DFT results

Tb3Ni4Si4 (space group Immm); r²SCAN; E_f -0.86 eV per atom
AuScS2 (space group R-3m); PBEsol, harmonic; softest optical mode frequency at q = 0 in GGA-PBEsol (negative if unstable) 73 cm^-1; highest Γ-point phonon frequency without LO-TO splitting (PBEsol) 418 cm^-1; min ω_ph(q) over cell-doubling q (PBEsol, < 0 if imaginary) -17 cm^-1; most negative imaginary-mode wavenumber calculated with the PBEsol functional (0 if none) -17 cm^-1; ω_max (PBEsol phonons) 428 cm^-1